DFT results

r²SCAN gives rhombohedral K4P3H7 in No. 146 a maximum thickness-extensional electromechanical coupling k_t² of 6.4 %, a maximum longitudinal piezoelectric stress coefficient of 0.28 C/m2, a maximum e31,f of 0.17 C/m2, a maximum energy harvesting figure of merit e31,f²/ε of 0.5 GPa and a hydrostatic piezoelectric coefficient d_h of 8.6 pC/N.
r²SCAN gives rhombohedral ScZn2SbO6 in No. 146 a density of 5.89 g/cc, a signed distance to the hull of all other phases (positive above) of 8 meV atom⁻¹ and a cohesion energy of 4.84 eV per atom.
r²SCAN predicts that rhombohedral ScAuO2 in No. 166 has a ΔH_f of -2.4 eV per atom.
r2SCAN+rVV10, averaged at 300 K gives tetragonal YOI in No. 129 an average effective mass of holes of 0.70 m0.